First-principles data

Mn5SiO12 (Cmmm) was studied in DFT-r2SCAN, where its E_f equals -2.14 eV/atom.
Within PBEsol+DMFT at 600 K with a fixed double counting, MnZr2Se4 (C2/m, no. 12) is found to have a magnetic-ion PDOS normalized to the total DOS at the poorer DMFT gap edge (0 when the gap is absent or determined by a wide band) of 0.00 % and a DMFT lasting moment m averaged over the Mn sites of 4.00 μ_B.
K3DyF6 (P-31m, no. 162) was studied in DFT-r2SCAN, where its modulus of rigidity (G) equals 7 GPa and its E-modulus equals 19 GPa.
Within r2SCAN+U, Mg2Nb2VO8 (C2/c, no. 15) is found to have a crystal density of 4.72 g/cc and an energy relative to competing phases of 10 meV/atom.
CoSc2VN4 (P-1, no. 2) was studied in DFT-r2SCAN, where its volume per atom equals 11.0 Å^3/atom.
Within r2SCAN+DMFT at 600 K with a fixed double counting, paramagnetic, ZrNb3Fe8 (P3m1) (double counting: fixed, bands: r2scan, kelvin: 600) is found to have a DMFT spectral gap in the paramagnetic state of 0.0 eV, a largest persistent on-site moment along one axis in the paramagnetic DMFT solution of 0.48 μ_B and a max. local √⟨m_z²⟩ (DMFT) of 1.84 μ_B.
Within DFT-r2SCAN, RbBaHgSb (F-43m, no. 216) is found to have a magnetic moment of 0.00 μ_B/atom.
Mg5VO6 (C2/m, no. 12) was studied in r2SCAN+U, where its E_f equals -2.88 eV/atom.
K2SeI6 (P21/c) was studied in r2SCAN+rVV10, where its crystal density equals 4.38 g/cc, its energy relative to competing phases equals 20 meV/atom and its crystal binding energy relative to isolated atoms equals 2.22 eV/atom.
Within DFT-PBEsol, V12Fe5B2 (Cmmm, no. 65) is found to have a calculated band gap Eg of 0.00 eV.
Within r2SCAN+rVV10, AlC (P4_2/mnm, no. 136) is found to have a crystal density of 2.83 g/cc, an energy relative to competing phases of 328 meV/atom and a crystal binding energy relative to isolated atoms of 5.60 eV/atom.
Within DFT-r2SCAN, Ba7Cu3Nb4O21 (R3, no. 146) is found to have a modulus of rigidity (G) of 75 GPa and an E-modulus of 190 GPa.